Computed values

PBE gives an ultrathin sheet of copper(II) chloride (uniaxial strain εyy = +1.5%, y in-plane and ⊥ shortest lattice vector) a work function Φ of 6.46 eV. PBEsol gives an ultrathin sheet of vanadium ditelluride a work function Φ of 4.65 eV. PBE predicts that an ultrathin sheet of TiSeTe (cell parameters taken from MoSeTe) (remark: doubtful) has a work function Φ of 4.68 eV. PBE predicts that an ultrathin sheet of YCI has a work function Φ of 4.42 eV. PBE gives a sheet of CoSe a work function Φ of 4.19 eV. PBE predicts that a sheet of TaSnS4 has a work function Φ of 5.58 eV. r2SCAN+D3(BJ) predicts that an ultrathin sheet of Hf4SSeTe6 (remark: doubtful) has a work function Φ of 4.80 eV. PBEsol predicts that an ultrathin sheet of vanadium disulfide (+3% in-plane uniaxial strain perpendicular to the shortest lattice vector, other dimensions fixed) has a work function Φ of 6.00 eV. PBE predicts that an ultrathin sheet of RuFeBr6 (-1.6% in-plane biaxial strain) (remark: doubtful) has a work function Φ of 5.66 eV. r²SCAN predicts that an ultrathin sheet of ReSeTe (remark: doubtful) has a work function Φ of 3.56 eV. HSE06 gives an ultrathin sheet of Sb2TaNbTe8 (remark: doubtful: this k-mesh is coarse for a metal) a work function Φ of 4.38 eV. HSE06 predicts that an ultrathin sheet of Sn4S4Te3Se (remark: doubtful) has a work function Φ of 4.80 eV. PBEsol predicts that a sheet of CoPdBr4 has a work function Φ of 5.38 eV. r²SCAN predicts that a sheet of TiSSe (+2.4% uniaxial strain in its plane, at right angles to a shortest lattice vector) has a work function Φ of 5.59 eV. BLYP predicts that an ultrathin sheet of SbPbPCl (remark: doubtful) has a work function Φ of 3.36 eV. LDA gives an ultrathin sheet of vanadium diselenide (remark: doubtful) a work function Φ of 5.24 eV. PBE gives a sheet of Ti4SSe7 a work function Φ of 5.37 eV. r²SCAN gives an ultrathin sheet of WVS4 (+3% in-plane biaxial strain) a work function Φ of 6.07 eV. PBE gives an ultrathin sheet of Sn2SSe2Te (cell parameters taken from Zr2SSe2Te) (remark: doubtful) a work function Φ of 5.19 eV. PBEsol predicts that an ultrathin sheet of palladium(II) bromide has a work function Φ of 5.33 eV. r²SCAN gives a sheet of LuNbS6 (+1.5% uniaxial strain in its plane, at right angles to a shortest lattice vector) a work function Φ of 6.11 eV. PBE predicts that an ultrathin sheet of MoReTe4 has a work function Φ of 4.41 eV. WC gives an ultrathin sheet of Hf4S3Te3Se2 (+1% in-plane biaxial strain) a work function Φ of 5.05 eV. r²SCAN gives an ultrathin sheet of TiMoSe2Te2 a work function Φ of 4.78 eV.